[DFT-r2SCAN] HfPtPd2 (P4/mmm, no. 123): atomic volume = 15.9 Å^3/atom